Simulation summary

According to PBEsol on HSE06 geometries, a carbon–vacancy defect pair (C_As–V_As) in ZB GaAs (+1 charge state, S = 1/2, symmetry close to Cs) (remark: this charge is never the stable one) has a net spin on all the As atoms of 0.25 electrons, a net spin on all the C atoms of 0.00 electrons and a net spin on all the Ga atoms of 0.74 electrons.
According to r²SCAN, an O atom (bonded to 4 Zn; 3.52 Å from the defect) at an O vacancy (charge +2; the missing O was bonded to 1 In and 3 Zn; nearest metals Zn at 2.2 Å, Zn at 2.2 Å, In at 2.6 Å, Zn at 2.6 Å and Zn at 3.5 Å) in amorphous indium zinc oxide with an atomic In:Zn ratio of 1:3 (remark: such values missed their lab check; a learned potential made the glass) has a quadrupole coupling C_Q of ¹⁷O of 2.52 MHz and a field-gradient asymmetry η of 0.67.
At the HSE06 ΔSCF on r2SCAN geometries level, an aluminum–sulfur defect pair (Al_Hf–S_O) in m-HfO2 (charge +3, on the O site with 3 Hf at 2.04 to 2.14 Å, atom: Hf with 6 O at 2.02 to 2.23 Å and 1 S at 2.68 Å, 2.3 Å from the defect) (remark: such values missed their lab check, which had only other elements; the frozen core may make Hf's shifts 10 to 20% too large) shows a core-level Hf 4f binding-energy shift (relative to the perfect crystal) of 0.72 eV.
At the rev-vdW-DF2 on r2SCAN+rVV10 geometries level, one H atom on free-standing graphene with a 21.8° tilt boundary of pentagons and heptagons (remark: r2SCAN+rVV10 missed the one such barrier measured; bonds of the sheet break open; the atom probably desorbs more easily than it passes; partly strain, at r2SCAN+rVV10's lattice constant) shows a barrier to pass through the sheet from where it lands of 3.04 eV.
According to RPBE//rev-vdW-DF2, the surface reaction CH3O_ads → HCHO_ads + H_ads on RuAl(110), Al/Ru termination (remark: not checked against measurements) has a reaction energy (each species adsorbed separately) of -0.04 eV.
At the DD-PBE0 on HSE06 geometries level, a copper–sodium defect pair (Cu_Zn–Na_Zn) in wurtzite ZnO (charge 0, spin 1, about Cs symmetry, nucleus: Cu with 4 O at 1.84 to 1.93 Å, part of the defect and with the most spin) (remark: not checked against measurements) shows a quadrupole coupling eQVzz/h of ⁶³Cu of 51.8 MHz.
According to HISS, copper at the lanthanum position (Cu_La) in A-type La2O3 (net magnetization 2 μB (q = +2), 1 μB (q = +1)) (remark: it has rearranged away from the named sites; the same atoms are lower as another defect; the host itself traps this carrier about as well; this method missed its lab check) has a transition level above valence band (+2/+1) of 1.09 eV and a transition level below conduction band (+2/+1) of 4.81 eV.
According to GGA-PBEsol, Al_3/C54-TiSi2(001) (bare) (best structure from the search, no reaction with the substrate) (remark: the same calculation in r2SCAN+rVV10 missed its lab check; rests on an intact structure that is metastable against reacting with the surface; the thin slab distorts; the surface is metastable, as it has a lower form) has a binding energy per atom against isolated adatoms (positive if bound) of 0.42 eV and an energy to detach one atom as an isolated adatom of 0.58 eV.
According to HSE, a magnesium–magnesium defect pair (Mg_B–Mg_B) in c-BN (lowest-energy configuration for each charge state) (remark: not checked against measurements) has a lowest principal value of the elastic dipole (positive if it expands the crystal) (charge 0) of 38.1 eV, a middle principal value of the elastic dipole (positive if it expands the crystal) (charge 0) of 53.1 eV and a highest principal value of the elastic dipole (positive if it expands the crystal) (charge 0) of 58.6 eV.
According to r2SCAN+rVV10, a 4-atom Au cluster on bare rutile TiO2(110) (lowest flat-lying form) (remark: depends on the slab's thickness) has a shortest Au-Au distance within the cluster of 2.56 Å, a shortest distance to a surface O atom of 2.23 Å, a net Bader charge on the cluster of 0.10 e, a net Hirshfeld spin moment on the cluster of 0.0 μB and an adhesion energy against the free cluster frozen in this shape (positive if bound) of 3.36 eV.
At the LAK on r2SCAN geometries level, an O atom (bonded to 3 In; 2.87 Å from the defect) at interstitial H (charge +1; as a hydroxyl; nearest metals In at 2.6 Å, In at 2.6 Å, In at 2.6 Å, In at 2.8 Å and In at 3.2 Å) in amorphous indium gallium oxide with an atomic In:Ga ratio of 3:1 (remark: such values missed their lab check; a learned potential made the glass; includes a lasting rearrangement of the glass) shows a quadrupole coupling C_Q of ¹⁷O of 4.35 MHz.
According to rev-vdW-DF2, an adatom of Cl on the Se face of free-standing Janus 2H-WSSe monolayer (remark: its spin or shape changed in this method; such values missed their lab check) has a transition level above valence band (0/-1) of 0.55 eV, a transition level below conduction band (0/-1) of 1.20 eV and a transition level relative to the vacuum level (0/-1) of -5.09 eV.
At the PBEsol ΔSCF on r2SCAN geometries level, a lanthanum–hydrogen defect pair (La_Ca–H_i) in CaF2 in #225 (charge 0, atom: Ca with 8 F at 2.34 to 2.42 Å, 2.7 Å from the defect) (remark: such values missed their lab check, which had only other elements) shows a core-level Ca 2p binding-energy shift (relative to the perfect crystal) of -0.21 eV.
According to PBE0-D3(BJ)/SMD//B3LYP-D4 with 12 explicit outer waters, the formation of [TeO(C6H5O7)(OH)3]²⁻(aq) and H⁺(aq) from [Te(C6H5O7)(OH)4]⁻(aq) (ligand, in any protonation state: citrate) (remark: the same calculation in ωB97M-V/SMD missed its lab check; the method's mean absolute error on like measurements is 2.2 log units) has a pKa at 25 °C of 3.6.
At the transition-state theory on RPBE//r2SCAN+rVV10 level, the reaction O-H* + O-Fe(iPr-amd)* → (O)2Fe* + HiPr-amd (later ligand exchange; following O-H* + Fe(iPr-amd)2 → O-Fe(iPr-amd)* + HiPr-amd; the grafted Fe is bonded to one O of the surface; iPr-amd = N,N'-diisopropylacetamidinato) on a-SiO2 surface, OH coverage 4.1 nm⁻² (in-plane supercell area 1.45 nm²) (remark: r2SCAN+rVV10 missed its lab check on barriers; a lower path may exist; may be largely strain; one patch of a glass that a learned potential made; the products lie above the transition state) shows a log10 of the rate constant of crossing the barrier in s⁻¹ (100 °C) of 10.1, a log10 of the rate constant of crossing the barrier in s⁻¹ (200 °C) of 10.7, a log10 of the rate constant of crossing the barrier in s⁻¹ (300 °C) of 11.0 and a log10 of the rate constant of crossing the barrier in s⁻¹ (400 °C) of 11.2.
According to GGA-PBEsol, Mn/Pt(100), single adatom at a close-packed step (remark: the same calculation in r2SCAN+rVV10 missed its lab check on metal adatoms) has an adsorption energy at the step's foot, from the free atom (negative if bound) of -5.345 eV.